First-principles data

CaHfO3 (Im-3), (310) surface by r2SCAN meta-GGA => surface energy σ 1.46 J m-2
Ti2ReGa5 (P4/mmm), (100) surface by r2SCAN meta-GGA => surface energy σ 1.18 J m-2
Na3Ba4AgTe4F4 (P-42m), (201) surface by r2SCAN+rVV10 => surface energy σ 0.66 J m-2
AuRh5Mg6(010) (Cmmm) by r2SCAN meta-GGA => surface energy σ 1.58 J m-2
La4CaO6(131) (C2/m) by r2SCAN meta-GGA => surface energy σ 0.55 J m-2
Zn14Cd7Mg14GeSe34(001) (Cm) by r2SCAN meta-GGA => surface energy σ 0.60 J m-2
NiAsSe(010) (Pmn21), NSP calculation by r2SCAN+rVV10 => surface energy σ 0.84 J m-2
Zr8Ni9Si7 (Cm), (11-1) surface, no spin by r2SCAN meta-GGA => surface energy σ 2.14 J m-2